First-principles data

Within DD-PBE0 on HSE06 geometries, the (As_C–Be_C) defect complex in cubic C (#227) (charge 0, spin 1/2, about C3v symmetry, nucleus: C with 4 C at 1.52 to 1.55 Å, 2.71 Å from the atom with the most spin, mean of 3 alike) is found to have an isotropic ¹³C hyperfine coupling a of 7.80 MHz, an axial ¹³C hyperfine coupling b (A∥ = a + 2b) of 2.05 MHz and a net spin on the atom (in its Voronoi cell) of 0.014 electrons.

Within r²SCAN on HSE06 geometries, Au on Si's site in 4H-SiC (P63mc) (4H polytype, charge -2, spin 1/2, on the hexagonal site of Si, about Cs symmetry, nucleus: C with 4 Si at 1.87 to 1.90 Å, 4.79 Å from the atom with the most spin, mean of 4 alike) (remark: in a test radical the isotropic part was over 25% off the all-electron value) is found to have an isotropic ¹³C hyperfine coupling a of 5.50 MHz and an axial ¹³C hyperfine coupling b (A∥ = a + 2b) of 1.30 MHz.